First-principles data

[HISS] bixbyite indium oxide, defect pair of a zinc substitutional on indium and the indium vacancy, 6-fold O-coordinated In site (mean distance 2.18 Å) and 6-fold O-coordinated In site (mean distance 2.19 Å), total magnetic moment 0 μB for q = -2 and 1 μB for q = -3, metastable configuration for q = -2 (remark: one charge is never the lowest (negative U); a lower electronic state was found; the pair isn't bound at some charges; one vibration describes it poorly; the host also self-traps holes; from an extrapolated curve; such barriers missed their lab check, and real ones can be far lower): Marcus barrier height for hole trapping at the defect with charge -3 = 0.09 eV
[DFT (r2SCAN)] GaN (gallium nitride), defect pair of a beryllium substitutional on gallium and a magnesium substitutional on gallium, total magnetic moment 1 μB for q = -1 and 0 μB for q = -2 (remark: the pair isn't bound at some charges; from an extrapolated curve; such barriers missed their lab check, and real ones can be far lower): Marcus barrier for conduction-band electron capture by the -1 charge state = 2.47 eV, ΔEb for hole capture, q = -2 (classical, from potential energy curves along the configuration coordinate) = 0.15 eV, Marcus barrier height for hole trapping at the defect with charge -2 = 0.09 eV
[hybrid DFT (HSE06)] hexagonal La2O3 (P-3m1), N on O's site, net spin 0 μB at charge +7 and 1 μB at charge +6, in a metastable form at charge +7 (remark: it has rearranged away from the named sites; a lower electronic state was found; one charge is never the lowest (negative U); an unsure charge correction; one charge would lose its carrier to a band; other motions may carry the capture; the carrier changes its orbital on the way; such barriers missed their lab check, and real ones can be far lower): Marcus barrier for conduction-band electron capture by the +7 charge state = 2.40 eV
[HISS] o-hafnium oxide (Pca21), nitrogen substitutional on oxygen, 3-fold Hf-coordinated O site, mean distance 2.10 Å, total magnetic moment 0 μB for q = +1 and 1 μB for q = 0 (remark: a lower electronic state was found; the carrier changes its orbital on the way; one vibration describes it poorly; such barriers missed their lab check, and real ones can be far lower): Marcus barrier for conduction-band electron capture by the +1 charge state = 0.10 eV, ΔEb for hole capture, q = 0 (classical, from potential energy curves along the configuration coordinate) = 0.01 eV, Marcus barrier height for hole trapping at the defect with charge 0 = 0.12 eV
[HISS] diamond cubic Si (Fd-3m), As on Si's site next to interstitial N, net spin 1 μB at charge +1 and 0 μB at charge 0 (remark: one charge is never the lowest (negative U); such barriers missed their lab check, and real ones can be far lower): Marcus barrier for conduction-band electron capture by the +1 charge state = 0.27 eV, ΔEb for hole capture, q = 0 (classical, from potential energy curves along the configuration coordinate) = 0.02 eV, Marcus barrier height for hole trapping at the defect with charge 0 = 0.03 eV
[hybrid DFT (HSE06)] 4H-silicon carbide, defect pair of a carbon-on-silicon antisite and the silicon vacancy, at the h site of Si and the k site of Si, spin moment 2 μB in charge state -2 and 1 μB in charge state -3 (remark: the spin is unsure; such barriers missed their lab check, and real ones can be far lower): Marcus barrier for conduction-band electron capture by the -2 charge state = 0.00 eV
[DFT (r2SCAN)] cubic yttrium oxide, iron substitutional on yttrium, 6-fold O-coordinated Y site, mean distance 2.28 Å, total magnetic moment 3 μB for q = +2 and 4 μB for q = +1 (remark: a lower electronic state was found; the carrier changes its orbital on the way; from an extrapolated curve; such barriers missed their lab check, and real ones can be far lower): Marcus barrier for conduction-band electron capture by the +2 charge state = 1.98 eV
[hybrid DFT (HSE06)] beta-gallium oxide (C2/m), defect pair of a nitrogen substitutional on oxygen and the gallium vacancy, Ga site with 4 O neighbours at a mean 1.84 Å and O site with 3 Ga neighbours at a mean 1.87 Å, magnetic moment 2 μ_B at q = 0 and 1 μ_B at q = -1 (remark: one charge is never the lowest (negative U); the host also self-traps holes; such barriers missed their lab check, and real ones can be far lower): Marcus barrier height for hole trapping at the defect with charge -1 = 0.27 eV